Calculated properties

Calculations on CsMnI3 (space group P6_3/mmc) with r2SCAN+rVV10 (remark: doubtful: it includes the strain energy of another functional's geometry) yield a formation energy from the elements of -1.48 eV per atom.
Calculations on Sc2Ge3Se6 (space group R3m) with rev-vdW-DF2 yield a formation energy from the elements of -0.89 eV per atom.
Calculations on Mg4HfTiO8 (space group P222_1) with SevenNet-0 (machine-learned potential) yield a formation energy from the elements of -3.00 eV per atom.
Calculations on a sheet of Be2SnSe6O with MACE-MPA-0 (machine-learned potential) yield a formation energy from the elements of -0.31 eV per atom.
With DFT-PBEsol, we obtain for spinel ZnCr2Se4 (remark: doubtful: it includes the strain energy of another functional's geometry) a formation energy from the elements of -0.52 eV per atom.
With DFT-PBE, we obtain for ZrNiSi2 (space group P4/mmm) (remark: doubtful: it includes the strain energy of another functional's geometry) a formation energy from the elements of -0.46 eV per atom.
Calculations on Pb2STe (space group P4/mmm) with PET-OMat-S (machine-learned potential) yield a formation energy from the elements of -0.41 eV per atom.
Calculations on Y3Sc2InN6 (space group Cm) with PET-MAD-S 1.6 (machine-learned potential) yield a formation energy from the elements of -1.70 eV per atom.
Calculations on a two-dimensional structure of TaPbSe2S2 with PET-OMat-S (machine-learned potential) yield a formation energy from the elements of -0.55 eV per atom.
Calculations on BaAl2ZrO6 (space group P4/mmm) with DFT-PBEsol yield a formation energy from the elements of -2.94 eV per atom.
Calculations on Hg2SnS2Te (space group Imm2) with DFT-PBEsol yield a formation energy from the elements of -0.19 eV per atom.
Calculations on In2Ga3P5 (space group R3m) with PET-MAD-S 1.6 (machine-learned potential) yield a formation energy from the elements of -0.43 eV per atom.
Calculations on HfSSe (space group Cm) with DFT-PBE (remark: doubtful: it includes the strain energy of another functional's geometry) yield a formation energy from the elements of -1.44 eV per atom.
Calculations on Ga2AlAsSb2 (space group Imm2) with PET-MAD-S 1.6 (machine-learned potential) yield a formation energy from the elements of -0.31 eV per atom.
With DFT-PBE, we obtain for WMoS6 (space group P4/mmm) a formation energy from the elements of 0.00 eV per atom.
Calculations on TiBiLa2O6 (space group R3) with DFT-PBEsol yield a formation energy from the elements of -2.75 eV per atom.
Calculations on eta2-AlCu (space group C2/m) (started as C2/m) with PBE+D3(BJ) (remark: doubtful: it includes the strain energy of another functional's geometry) yield a formation energy from the elements of -0.19 eV per atom. In experiments on AlCu (C2/m), the formation enthalpy is -39.9 kJ/mol (η2).
Calculations on KBiHf2O6 (space group Amm2) (starting from the Amm2 structure) with DFT-PBEsol yield a formation energy from the elements of -2.80 eV per atom.
With DFT-PBE, we obtain for Fe3Co3Ni4 (space group P4mm) a formation energy from the elements of -0.03 eV per atom.
Calculations on In2NS (space group R-3m) with DFT-PBE yield a formation energy from the elements of 0.06 eV per atom.
Calculations on Be3ZnS2Se2 (space group I4/mmm) with DFT-PBE yield a formation energy from the elements of -0.31 eV per atom.
With DFT-PBEsol, we obtain for MoNi4 (space group I4/m) a formation energy from the elements of -0.11 eV per atom.
With DFT-PBE, we obtain for KCoSe2 (space group C2/c) (remark: not the ground state; doubtful: it includes the strain energy of another functional's geometry) a formation energy from the elements of -0.57 eV per atom.
Calculations on InAlSe3 (space group Cm) with PET-OMAD-S (machine-learned potential) (remark: doubtful: it includes the strain energy of another functional's geometry) yield a formation energy from the elements of -0.61 eV per atom.